Within r2SCAN+rVV10 on rescaled rev-vdW-DF2 geometries, Mo/Si-terminated tetragonal MoSi2(110) with one Mo atom at 0.1 Å depth replaced by Ti (remark: the same calculation in rev-vdW-DF2 missed its lab check on pure metals) is found to have a substitution energy (Ti taken from solid Ti, Mo returned to solid Mo) of -0.43 eV and a segregation energy (from the like site 4.6 Å deep, negative if this site is favored) of -0.87 eV.
Within r2SCAN+rVV10 on rescaled rev-vdW-DF2 geometries, Sc in place of one Ru atom 4.6 Å below the Ru(10-10) surface (remark: the same calculation in rev-vdW-DF2 missed its lab check on pure metals) is found to have a substitution energy (Sc taken from solid Sc, Ru returned to solid Ru) of -0.32 eV.
Within RPBE on rescaled rev-vdW-DF2 geometries, Nb substituting for one Si atom at a depth of 1.5 Å in Si-terminated IrSi(011) (indices refer to a cell with b < a < c) (remark: the same calculation in rev-vdW-DF2 missed its lab check on pure metals; a whole plane shifted sideways, so it may depend on the slab's size) is found to have a substitution energy (Nb taken from solid Nb, Si returned to solid Si) of 1.17 eV.
Within PBEsol on r2SCAN geometries, B on Ru's site in amorphous Ru46W28N26 (mean over sites) (remark: not checked against measurements; a learned potential made the glass; only 2 sites gave a value) is found to have a substitution energy (against bulk B and bulk Ru) of 0.01 eV.
Within DFT-r2SCAN, Pd substituting for W in amorphous W50Si20N30 (arithmetic mean over sites) (remark: not checked against measurements; a learned potential made the glass) is found to have a substitution energy (against bulk Pd and bulk W) of 0.57 eV.
Within r2SCAN+rVV10 on rescaled rev-vdW-DF2 geometries, Co-doped Cu(111) (one substitutional dopant, site 4.1 Å below the surface) (remark: the same calculation in rev-vdW-DF2 missed its lab check on pure metals; its moment differs between functionals, so its structure may too) is found to have a substitution energy (Co taken from ferromagnetic solid Co, Cu returned to solid Cu) of 0.50 eV.
Within BEEF-vdW on rescaled rev-vdW-DF2 geometries, Nb substituting for one Ni atom in the outermost layer of the ferromagnetic Ni(100) surface (remark: the same calculation in rev-vdW-DF2 missed its lab check on pure metals) is found to have a substitution energy (Nb taken from solid Nb, Ni returned to ferromagnetic solid Ni) of -0.47 eV and a segregation energy (from the like site 5.2 Å deep, negative if this site is favored) of 0.21 eV.
Mn-doped Mo(111) (one substitutional dopant, site 5.2 Å below the surface) was studied in rev-vdW-DF2 (remark: this method missed its lab check on pure metals), where its substitution energy (Mn taken from a free Mn atom, Mo returned to solid Mo) equals -3.30 eV.
Ag substituting for one N atom 2.1 Å below the (100) surface of TiN was studied in rev-vdW-DF2 (remark: this method missed its lab check on pure metals), where its substitution energy (Ag taken from solid Ag, N returned to gaseous NH3 minus 3/2 H2) equals 7.98 eV and its segregation energy (from the like site 4.3 Å deep, negative if this site is favored) equals -0.13 eV.
Within r2SCAN+rVV10 on rescaled rev-vdW-DF2 geometries, I substituting for one Si atom at a depth of 0.5 Å in Si/Ti-terminated C54-TiSi2(131) (shortest axis a, longest axis c, iodine relaxes out of the lattice site) (remark: the same calculation in rev-vdW-DF2 missed its lab check on pure metals; metastable, as the impurity lies lower away from the site) is found to have a substitution energy (I taken from gaseous HI minus ½ H2, Si returned to solid Si) of -0.15 eV and a segregation energy (from the like site 4.6 Å deep, negative if this site is favored) of -2.51 eV.
Mg_Si in Ti5Si3(0001) (top surface layer, Si/Ti-terminated) (Mg shifts off the site during geometry optimization) was studied in r2SCAN+rVV10 on rescaled rev-vdW-DF2 geometries (remark: the same calculation in rev-vdW-DF2 missed its lab check on pure metals; the slab may have a lower magnetic state; not fully relaxed), where its substitution energy (Mg taken from solid Mg, Si returned to solid Si) equals 2.02 eV.
Within DFT-r2SCAN, Sn substituting for Zr in amorphous Zr41Si11N48 (arithmetic mean over sites) (remark: not checked against measurements; a learned potential made the glass) is found to have a substitution energy (against bulk Sn and bulk Zr) of 4.29 eV.
Within DFT-r2SCAN, Sb substituting for Ta in amorphous Ta39Al14N47 (arithmetic mean over sites) (remark: not checked against measurements; a learned potential made the glass) is found to have a substitution energy (against bulk Sb and bulk Ta) of 2.99 eV.
Pd substituting for Ta in amorphous Ta50N32O18 (arithmetic mean over sites) was studied in RPBE on r2SCAN geometries (remark: not checked against measurements; a learned potential made the glass), where its substitution energy (against bulk Pd and bulk Ta) equals 0.82 eV.
Within DFT-r2SCAN, B substituting for Zr in amorphous Cu50Zr50 (arithmetic mean over sites) (remark: not checked against measurements; a learned potential made the glass; only 1 site gave a value) is found to have a substitution energy (against bulk B and bulk Zr) of 1.00 eV.
Within rev-vdW-DF2, Ir substituting for one Al atom in the outermost atomic layer of Al-terminated RuAl(100) (remark: this method missed its lab check on pure metals) is found to have a substitution energy (Ir taken from solid Ir, Al returned to solid Al) of 2.29 eV and a segregation energy (from the like site 5.8 Å deep, negative if this site is favored) of 0.11 eV.